Computed values

DFT (r2SCAN) predicts that NNa12Np4O15 (space group Cmm2) has a maximum spin magnetic moment on a single atom of 2.261 Bohr magnetons.
MACE-MPA-0 (machine-learned potential) predicts that N7Nb3Ta4 (space group P-6m2) has an enthalpy of formation of -1.09 eV/atom.
r²SCAN+D3(BJ)-ATM gives the neutral hydrogen interstitial (H_i) in Ge4Pd2Sc3 (space group C2/m) (27-atom host supercell, chemical potentials taken from the elemental phases) an E_f of 0.33 eV.
DFT (PBEsol) gives Al substituting for Zn (site 1 of 3) in Ba2MgAg3Zn4 (space group C222) (1 in 12) a unit-cell parameter a of 6.280 angstrom, a unit-cell parameter b of 6.344 angstrom, a unit-cell edge length c of 11.48 angstrom, a doped-site bond distance d_avg, averaged over the 4 nearest neighbours of 2.645 angstrom and a relative change in volume per atom of 0.115 %.
HSE12s predicts that substitutional zinc on the copper site (Zn_Cu) in CuGaNiSr (space group R3m) (sublattice concentration 1/8) has a DOS near EF (about ±0.4 eV) of 0.446 states/eV per atom.
DFT (PBEsol) gives a (100)-oriented film of Al2GaLaPd (thickness ≈ 9 Å, indexed as {100} in the underlying tetragonal cell) a unit-cell parameter a of 4.373 angstrom, a unit-cell parameter b of 10.55 angstrom, a ⟨dNN⟩ of 2.628 angstrom and a thickness between the outermost atoms of 6.695 angstrom.
hybrid DFT (HSE06) predicts that a neutral Cu interstitial in CaCu2Zn2 (space group I4/mmm) (25-atom cell) has a DOS near EF (about ±0.4 eV) of 0.355 states/eV per atom.
DFT (r2SCAN) predicts that AgLaMg (space group P-62m) has a unit-cell parameter a of 7.854 angstrom, a unit-cell edge length c of 4.409 angstrom, a D_calc of 5.733 g/cm³, a ⟨dNN⟩ of 3.037 angstrom and a mean bond length at the La site for 11-fold coordination of 3.420 angstrom. Experimentally, it has a = 7.853 Å (ZrNiAl type).
r²SCAN-L gives Bi substituting for Nb (site 2 of 2) in Nb2C (space group Pnma) (1 in 16) a DOS near EF (about ±0.4 eV) of 0.427 states/eV per atom.
hybrid DFT (HSE06) gives a (010) slab of Li3NbO4 (space group Pmn2_1) (11.2 Å thick film) a ⟨dNN⟩ of 1.872 angstrom, a film thickness measured between the outermost atomic centers of 9.127 angstrom and a minimum interatomic distance of 1.826 angstrom.
DFT (r2SCAN) gives a (001) slab of Al3V2 (space group P4_132) (10.0 Å thick film) a WF of 4.22 eV.
WC gives Y substituting for Zn (site 2 of 2) in CdZnO2 (space group P2) (1 in 6) a theoretical HOMO-LUMO gap of 0.000 eV.
hybrid DFT (HSE06) predicts that substitutional lithium on the germanium site (Li_Ge) in Ge2N2O (space group Cm) (sublattice concentration 1/12) has a ΔE_sub of 5.52 eV.
DFT (LDA) predicts that a neutral lanthanum antisite on the barium site (La_Ba) in Ba2LaO6Ta (space group R-3) (30-atom host supercell) (remark: doubtful) has a M_tot per cell of 0.000 Bohr magnetons and a maximum spin magnetic moment on a single atom of 0.000 Bohr magnetons.
r²SCAN+D3(BJ) gives the neutral nitrogen interstitial (N_i) in LaP2Pd4 (space group P4_2/mnm) (28-atom host supercell, chemical potentials taken from the elemental phases) an E_f of 0.27 eV.
PET-OMAD-S (machine-learned potential) gives RuTiV2 (space group F-43m) an enthalpy of formation of -0.29 eV/atom.
DFT (r2SCAN) predicts that a neutral phosphorus vacancy defect (v_P) (site 1 of 7) in Al3GaIn3P7 (space group Cm) (42-atom host supercell) has a maximum spin magnetic moment on a single atom of 0.101 Bohr magnetons.
DFT (PBEsol) gives NaCl-type DyS (remark: not the ground state) a theoretical band gap Eg of 0.00 eV.
PET-OMat-S (machine-learned potential) gives a neutral Al-on-Fe antisite (next to 1 Al, 9 Fe and 4 Ga) in Fe6Ga2Al (space group C2/m) (27-atom cell, from the pure elements) an E_f of -0.02 eV.
DFT (r2SCAN) gives a (100) slab of S2SeTe2Zn5 (space group I-4m2) (8.1 Å thick film) an ionization energy of 5.39 eV.
vdW-DF-cx predicts that h-Al2Ti has a DOS near EF (about ±0.4 eV) of 0.486 states/eV per atom.
DFT (r2SCAN) gives substitutional gallium on the silicon site (Ga_Si) (site 1 of 2) in keatite (O2Si) (space group P4_32_12) (sublattice concentration 1/12) a ΔE_sub of 6.04 eV.
DFT (PBEsol) gives substitutional antimony on the silver site (Sb_Ag) in monoclinic Ag2CO3 (sublattice concentration 1/12) a unit-cell parameter a of 3.355 angstrom, a unit-cell parameter b of 9.607 angstrom, a unit-cell edge length c of 5.457 angstrom, a doped-site bond distance d_avg, averaged over the 3 nearest neighbours of 2.297 angstrom and a relative change in volume per atom of 12.63 %.
DFT (r2SCAN) predicts that Hf4MgN5 (space group I4/m) has a DOS near EF (about ±0.4 eV) of 0.196 states/eV per atom.
DFT (PBEsol) gives O4SrW (space group Cmc2_1) a volume per atom of 13.3 Å³/atom.
PET-MAD-S 1.6 (machine-learned potential) gives Hg2Mg2SeTe3 (space group Pm) an enthalpy of formation of -0.68 eV/atom.
hybrid DFT (HSE06) gives a neutral Te-on-Nb antisite (next to 3 Nb, 1 Se and 5 Te) in Nb4GaTe6Se2 (space group Imm2) (26-atom cell) a DOS near EF (about ±0.4 eV) of 0.289 states/eV per atom.
r²SCAN-L predicts that a neutral Ti vacancy (site 2 of 2) in Ti6GaSi (space group P-6m2) (24-atom cell) has a DOS near EF (about ±0.4 eV) of 1.064 states/eV per atom.
rev-vdW-DF2 gives S4Se4Sn2TiZr (space group P-1) a volume per atom of 23.5 Å³/atom.
PET-OMat-S (machine-learned potential) gives W substituting for In in wurtzite InN (space group P63mc) (1 in 18) a ΔE_sub of 0.65 eV.
DFT (LDA) gives a (110) slab of FeMoTa2 (space group Fm-3m) (6.6 Å thick film) (remark: doubtful) a DOS near EF (about ±0.2 eV) of 1.109 states/eV per atom.
DFT (PBEsol) predicts that a (100) slab of B2La3N4 (space group Immm) (3.6 Å thick film) has a theoretical band gap Eg of 0.00 eV.